First-principles data

compound; symmetry; system; functional; largest lasting moment of a d shell in the paramagnet [μB]; largest instantaneous moment of a d shell [μB]
CoTeS₂; No. 166; P replacing S (PS), 25% P doping; PBEsol+DMFT; 0.096; 1.299